First-principles data

Task: estimate the r²SCAN result for the recoil ejection of F from the surface of monoclinic HfO2(-111) after fluorination to a coverage of 18.3 F/nm² (F on top of the slab with 1 F-Hf bond to the surface, kicked 50° off the outward normal along a random unobstructed azimuth, 1.31 nm² lateral cell, 0 K) (remark: not checked against measurements).
Answer: vertical dissociation energy for removing a neutral fluorine atom at fixed geometry 7.15 eV